Calculated properties

PBEsol+U predicts that β1-potassium hexafluorouranate(IV) has a maximum atom-resolved spin moment of 2.008 Bohr magnetons.
LDA+U predicts that Cs$_{2}$LiCoF$_{6}$ in P$\bar{3}$m1, #164 has a maximum atom-resolved spin moment of 3.113 Bohr magnetons.